We ran G0W0+BSE on LaScWO6 (P312) (on the lattice of LaAlWO6) (remark: doubtful) and found that its binding energy of the first direct exciton is 0.920 eV, its energy of the first bright exciton is 4.789 eV and its n_BSE(589 nm) is 2.203.
We ran HSE06+BSE on CdN4H8Cl2 (C2/m) and found that its binding energy of the first direct exciton is 0.889 eV, its energy of the first bright exciton is 5.233 eV, its optical absorption threshold at 10 per micron is 5.137 eV, its reflectivity R(λ = 589 nm) is 8.261 % and its real part of the complex refractive index at 589 nm is 1.807.
When LuYO4 (Cm) is calculated with HSE06+BSE (remark: doubtful), the binding energy of the first direct exciton is 2.050 eV, the energy of the first bright exciton is 3.862 eV and the n_BSE(589 nm) is 2.006.